| Formula | System | Theory | Remark | Result |
|---|---|---|---|---|
| rutile cell of 8 TiO2 formula units with substitution of 1 Al for Ti and 1 F for O | film orientation: (101), in-plane lattice: clamped to IrO2, space group: P1, configuration: lowest in energy found | r²SCAN+rVV10 | not checked against measurements; for one orientation of the dopants | share of O in the valence band edge 0.96; share of Ti in the conduction band edge 0.94; share of O in the conduction band edge 0.06 |
| RP Sr3Hf2O7 | (001)-oriented film under -2% biaxial strain, space group C2/c | r²SCAN+rVV10 | not checked against measurements | share of O in the valence band edge 0.93; share of Hf in the valence band edge 0.05; share of Hf in the conduction band edge 0.67; share of Sr in the conduction band edge 0.26; share of O in the conduction band edge 0.08 |
| SrSnO3 in its perovskite form | (110) film, +2% biaxial epitaxial strain, Pnma | r²SCAN+rVV10 | not checked against measurements | share of O in the valence band edge 0.95; share of O in the conduction band edge 0.51; share of Sn in the conduction band edge 0.45 |
| rutile modification of TiO2 | (110) thin film, +0.5% in-plane biaxial strain, Imma symmetry | r²SCAN+rVV10 | not checked against measurements; its symmetry isn't settled | share of O in the valence band edge 0.97; share of Ti in the conduction band edge 0.97 |
| anatase TiO2 with 1 Ti replaced by Sn in a supercell of 8 formula units | epitaxial (001) film, +2% in-plane biaxial strain, P2 symmetry | r²SCAN+rVV10 | not checked against measurements | share of O in the valence band edge 0.97; share of Ti in the conduction band edge 0.98 |
| perovskite-phase SrHfO3 with 1 scandium and 1 tantalum co-substituted for hafnium in every 8 formula units | most stable configuration found, cell and ions fully relaxed, P-1 symmetry | r²SCAN+rVV10 | not checked against measurements | share of O in the valence band edge 0.94; share of Ta in the conduction band edge 0.49; share of Hf in the conduction band edge 0.36; share of O in the conduction band edge 0.10 |
| 8-formula-unit anatase TiO2 cell containing 2 substitutional Y_Ti and 2 interstitial H_i | most stable configuration found, fully relaxed cell, P1 symmetry | r²SCAN+rVV10 | not checked against measurements; the anatase cell is partly reconstructed | share of O in the valence band edge 0.96; share of Ti in the conduction band edge 0.96 |
| anatase cell of 8 TiO2 units with 4 Ga and 4 Ta occupying Ti positions | most stable configuration found, cell and ions fully relaxed, P2/c symmetry | r²SCAN+rVV10 | not checked against measurements | share of O in the valence band edge 0.98; share of Ta in the conduction band edge 0.65; share of Ga in the conduction band edge 0.27; share of O in the conduction band edge 0.08 |
| SrTiO3 in its perovskite form | (001)-oriented film under -0.5% biaxial strain, space group I4cm | r²SCAN+rVV10 | not checked against measurements | share of O in the valence band edge 0.98; share of Ti in the conduction band edge 0.95 |
| perovskite BaTiO3 with 1 Al for Ti and 1 F for O in 8 formula units | lowest arrangement found, stress-free, space group Cm | r²SCAN+rVV10 | not checked against measurements | share of O in the valence band edge 0.99; share of Ti in the conduction band edge 0.93; share of O in the conduction band edge 0.06 |
| rutile-type TiO2 with 1 substitutional Pb on the Ti sublattice and 1 vacancy on the O sublattice per 16-formula-unit cell | lowest in energy of the arrangements tried, relaxed to σij = 0, Cm space group | r²SCAN+rVV10 | not checked against measurements; the rutile cell is partly reconstructed; the rutile cell can't hold a distortion that may lower it | share of O in the valence band edge 0.97; share of Ti in the conduction band edge 0.95; share of O in the conduction band edge 0.05 |
| rutile modification of TiO2 | (101)-oriented film, in-plane lattice constants fixed to those of RhO2, space group P21/c | r²SCAN+rVV10 | not checked against measurements | share of O in the valence band edge 0.97; share of Ti in the conduction band edge 0.96 |
| rutile (110) TiO2/GeO2 SL | 3 and 1 cation planes in turn, stress-free, space group Pmmm | r²SCAN+rVV10 | not checked against measurements | share of O in the valence band edge 0.99; share of Ti in the conduction band edge 0.83; share of Ge in the conduction band edge 0.09; share of O in the conduction band edge 0.08 |
| anatase TiO2 with 2 Al for Ti and 1 O vacancy in 8 formula units | lowest arrangement found, (001) film at 0% biaxial strain, space group P-1 | r²SCAN+rVV10 | not checked against measurements; the anatase cell is partly reconstructed | share of O in the valence band edge 0.95; share of Ti in the conduction band edge 0.97 |
| perovskite SrGeO3 | stress-free, space group Pm-3m | r²SCAN+rVV10 | not checked against measurements; its symmetry isn't settled | share of O in the valence band edge 0.99; share of Ge in the conduction band edge 0.76; share of O in the conduction band edge 0.24 |
| rutile TiO2 with 1 Pb for Ti and 2 interstitial H in 8 formula units | lowest arrangement found, stress-free, space group Cm | r²SCAN+rVV10 | not checked against measurements | share of O in the valence band edge 0.53; share of Pb in the valence band edge 0.31; share of Ti in the valence band edge 0.16; share of Ti in the conduction band edge 0.96 |
| SrTiO3 in its perovskite form | (111)-oriented film, in-plane lattice constants fixed to those of LaNiO3, space group C2/m | r²SCAN+rVV10 | not checked against measurements | share of O in the valence band edge 0.98; share of Ti in the conduction band edge 0.93 |
| rutile cell of 8 TiO2 formula units with substitution of 1 P for Ti and 1 N for O | most stable configuration found, fully relaxed cell, P1 symmetry | r²SCAN+rVV10 | not checked against measurements | share of O in the valence band edge 0.58; share of N in the valence band edge 0.32; share of Ti in the valence band edge 0.10; share of Ti in the conduction band edge 0.94; share of O in the conduction band edge 0.05 |
| perovskite SrTiO3 with 1 La for Sr and 1 Al for Ti in 4 formula units | lowest arrangement found, (111) film at +2% biaxial strain, space group P1 | r²SCAN+rVV10 | not checked against measurements; for one orientation of the dopants | share of O in the valence band edge 0.97; share of Ti in the conduction band edge 0.93 |
| (Sc + P)-doped rutile TiO2 (8-f.u. cell, Ti sites substituted with 1 Sc and 1 P) | lowest in energy of the arrangements tried, relaxed to σij = 0, Cm space group | r²SCAN+rVV10 | not checked against measurements | share of O in the valence band edge 0.97; share of Ti in the conduction band edge 0.88; share of O in the conduction band edge 0.09 |
| rutile-type TiO2 with 2 substitutional Nd on the Ti sublattice and 1 vacancy on the O sublattice per 12-formula-unit cell | most stable configuration found, fully relaxed cell, P1 symmetry | r²SCAN+rVV10 | not checked against measurements; the rutile cell is partly reconstructed; the rutile cell can't hold a distortion that may lower it; 4f levels left out | share of O in the valence band edge 0.97; share of Ti in the conduction band edge 0.91; share of O in the conduction band edge 0.07 |
| perovskite SrHfO3 with 1 Al for Hf and 1 Ta for Hf in 8 formula units | lowest arrangement found, stress-free, space group P-1 | r²SCAN+rVV10 | not checked against measurements | share of O in the valence band edge 0.96; share of Ta in the conduction band edge 0.51; share of Hf in the conduction band edge 0.35; share of O in the conduction band edge 0.10; share of Sr in the conduction band edge 0.05 |
| B1 MgO with 4 substitutional Be on the Mg sublattice per 16-formula-unit supercell | disorder represented by one quasirandom cell (P1), (111) film with both in-plane strains at -1% | r²SCAN+rVV10 | not checked against measurements; for one orientation of the dopants | share of O in the valence band edge 0.97; share of O in the conduction band edge 0.50; share of Mg in the conduction band edge 0.32; share of Be in the conduction band edge 0.18 |
| rutile-type TiO2 with 2 substitutional Ga on the Ti sublattice and 1 vacancy on the O sublattice per 8-formula-unit cell | lowest-energy configuration found, (001) film under +2% biaxial strain, space group P1 | r²SCAN+rVV10 | not checked against measurements | share of O in the valence band edge 0.97; share of Ti in the conduction band edge 0.88; share of O in the conduction band edge 0.07; share of Ga in the conduction band edge 0.06 |
| SrZrO3 in its perovskite form | cell and ions fully relaxed at 0 GPa, Pnma | r²SCAN+rVV10 | not checked against measurements | share of O in the valence band edge 0.95; share of Zr in the conduction band edge 0.85; share of Sr in the conduction band edge 0.08; share of O in the conduction band edge 0.07 |
| rutile modification of TiO2 | (111)-oriented film, in-plane lattice constants fixed to those of RuO2, space group C2/m | r²SCAN+rVV10 | not checked against measurements | share of O in the valence band edge 0.99; share of Ti in the conduction band edge 0.96 |
| rutile modification of TiO2 | (100) film strained 50% of the way to the lattice of SnO2, space group Pnn2 | r²SCAN+rVV10 | not checked against measurements | share of O in the valence band edge 0.99; share of Ti in the conduction band edge 0.95; share of O in the conduction band edge 0.05 |
| Ruddlesden-Popper Ba4Zr3O10 | stress-free, space group I4/mmm | r²SCAN+rVV10 | not checked against measurements | share of O in the valence band edge 0.99; share of Zr in the conduction band edge 0.89; share of Ba in the conduction band edge 0.07 |
| Hf-alloyed SrTiO3 perovskite with 4 Hf on the Ti sublattice per 8 formula units | one quasi-random cell, stress-free, space group Cc | r²SCAN+rVV10 | not checked against measurements | share of O in the valence band edge 0.97; share of Ti in the conduction band edge 0.84; share of Hf in the conduction band edge 0.07; share of O in the conduction band edge 0.06 |
| rutile TiO2 with 1 La_Ti and 1 H_i per 16-f.u. cell | most stable configuration found, fully relaxed cell, P1 symmetry | r²SCAN+rVV10 | not checked against measurements; the rutile cell is partly reconstructed; the rutile cell can't hold a distortion that may lower it | share of O in the valence band edge 0.98; share of Ti in the conduction band edge 0.94; share of O in the conduction band edge 0.05 |
| rutile TiO2 with 1 Hf for Ti in 8 formula units | (110) film at +2% biaxial strain, space group C2/m | r²SCAN+rVV10 | not checked against measurements; for one orientation of the dopants; its symmetry isn't settled | share of O in the valence band edge 0.99; share of Ti in the conduction band edge 0.95 |
| anatase-phase TiO2 doped with 3 Ti-site and 1 interstitial Ga per 12-formula-unit cell | most stable configuration found, fully relaxed cell, P1 symmetry | r²SCAN+rVV10 | not checked against measurements | share of O in the valence band edge 0.96; share of Ti in the conduction band edge 0.92; share of O in the conduction band edge 0.07 |